Computed values

## Cd5S3SeTe in R3m
r²SCAN results
volume: 27.9 Å^3/atom

## Sn2Al3CoSc3 in P-62m
HSE results
formation energy from the elements: -0.59 eV per atom

## ZnBeS2 in Pmn21
PET-MAD-S 1.6 (machine-learned potential) results
formation energy from the elements: -1.13 eV per atom

## Au2BaGe2 in I4/mmm
r²SCAN results
formation energy from the elements: -0.52 eV per atom

## Ti2HfS6 in R-3, using the HfZr2S6 cell parameters
PET-OMat-S+D3(BJ) (machine-learned potential) results
lowest optical phonon frequency at Γ (imaginary shown as negative): 33.02 1/cm

## NiCs2O2 in I4/mmm
BEEF-vdW results
net spin moment: 0.40 Bohr magnetons per atom

## Al2Ga2InP5 in R3m
HSE results
theoretical band gap E_g: 1.93 eV

## SnIr3V2 in P4/mmm
PBEsol+DMFT results
theoretical band gap E_g: 0.00 eV

## AuScSr2O6 in Fm-3m
GGA-PBEsol results
incompressibility: 157 GPa

## TiHf3N3 in R3m
PBEsol+DMFT results
largest local d moment surviving at long times in the paramagnet: 0.060 Bohr magnetons
max. instantaneous d moment: 1.392 Bohr magnetons
ratio of the quasiparticle effective mass to the band mass: 1.019

## Al3InN3As in R3m
HSE12s+SOC results
near-Fermi-level density of states (DOS, window half-width ≈ 0.2 eV): 0.071 states/eV per atom

## LuBrI2 in P21/m, using the LaBrI2 cell parameters
vdW-DF-cx results
theoretical band gap E_g: 2.33 eV